Calculated properties

At the DFT-HSE06 level, Cl6 Co1 Li1 Rb2 in P$\bar{3}$m1 shows a calculated band gap of 3.50 eV.
According to DFT-HSE06, a tungsten atom occupying a mercury lattice site (W$_{\mathrm{Hg}}$) in wurtzite-stannite Cu$_2$HgSiSe$_4$ (1/4 substitution) has a calculated largest eigenvalue gap in the neighborhood of the Fermi level of 0.208 eV, a calculated HOMO-LUMO gap of 0.208 eV, a total magnetization of the cell of 2 μ_B and a largest single-site spin moment (m$_{max}$) of 1.116 μ_B.
At the DFT (LDA) level, Br4 Cs2 Mg1 in I4/mmm shows a m$_h$* (harmonic average over directions) of 1.061 m0, a G$_{VRH}$ of 8.24 GPa, a VRH-averaged elastic modulus E of 22.04 GPa, an elastic constant C$_{11}$ of 42.24 GPa and an elastic constant C$_{12}$ of 11.43 GPa.
According to vdW-DF-cx, an oxygen atom occupying a fluorine lattice site (O$_{\mathrm{F}}$) (next to 1 Al) in weberite (Na$_2$MgAlF$_7$) (1/28 substitution) (remark: doubtful: it includes the strain energy of another functional's geometry) has a substitutional energy of 4.09 eV.
According to DFT-r2SCAN, neutral antisite silver on the nickel sublattice (Ag$_{\mathrm{Ni}}$) (site 3 of 3) in Ag1 La2 Ni4 P3 in P$\bar{4}$m2 (cell size N$_{atoms}$ = 30) has a density of states N(E) averaged over approximately E$_F$ ± 0.4 eV of 0.504 states/eV per atom.
At the DFT-PBEsol level, Ba2CaB2Se3S3 in P1 (remark: doubtful) shows a m$_h$* (harmonic average over directions) of 0.662 m0.
At the DFT-HSE06 level, neutral antisite hafnium on the cobalt sublattice (Hf$_{\mathrm{Co}}$) in C1 Co2 Hf1 Si1 in Cmcm (30-atom simulation cell, with respect to the elemental phases) (remark: doubtful: it includes the strain energy of another functional's geometry) shows a formation enthalpy of 1.11 eV.
At the MS-PBEl level, Co3 Ge4 Ni1 Pd4 in I$\bar{4}$2m (remark: doubtful: it includes the strain energy of another functional's geometry) shows a ΔE$_{mix}$ vs. P4/nmm PdNiGe and P4/nmm PdCoGe of 6.438 meV/atom.
According to DFT-r2SCAN, the Al12 Si1(001) surface in Im$\bar{3}$ (thickness t = 3.8 Å) (remark: doubtful) has a density of states N(E) averaged over approximately E$_F$ ± 0.2 eV of 0.620 states/eV per atom.
According to DFT-HSE06, Re substituting for Zn in zinc-blende ZnS in F-43m (1 in 16) (remark: doubtful: it includes the strain energy of another functional's geometry) has a substitutional energy of 5.00 eV.
At the PBEsol+U level, Mg1 O6 Ti2 Zn1 in R3 shows a ΔE$_{mix}$ vs. R$\bar{3}$ ZnTiO$_3$ and R$\bar{3}$ MgTiO$_3$ of -1.599 meV/atom.
At the DFT-HSE06 level, a slab model of the (001) surface of Bi1 Sc1 Zr1 (≈8-Å-thick layer with the outermost Sc substituted by Li, indices in the ordered crystal's lattice basis) shows a density of states N(E) averaged over approximately E$_F$ ± 0.2 eV of 0.686 states/eV per atom.
At the DFT-PBEsol level, the Co3 Ni3 V1(0001) surface in P6$_3$/m (thickness t = 10.0 Å) (remark: doubtful) shows a work function of 5.08 eV.
At the rev-vdW-DF2 level, a niobium atom occupying a tungsten lattice site (Nb$_{\mathrm{W}}$) in S4 Ta1 W1 in P$\bar{6}$m2 (1/4 substitution) shows a density of states N(E) averaged over approximately E$_F$ ± 0.4 eV of 0.476 states/eV per atom.
According to r2SCAN+D3(BJ)-ATM, P1 Ru2 Si1 Sr1 in I4mm has a ΔH$_f$ of -0.92 eV per atom.
At the TASK level, Sb substituting for Ta (site 2 of 2) in Ta3CrSe8 in P-6m2 (1 in 9) (remark: not the ground state; doubtful: the cells may be in different spin or electronic states, so their differences needn't come from the stated change) shows a density of states N(E) averaged over approximately E$_F$ ± 0.4 eV of 0.524 states/eV per atom, a spin polarisation near the Fermi level of 23.40 % and a total magnetization of the cell of 7.027 μ_B.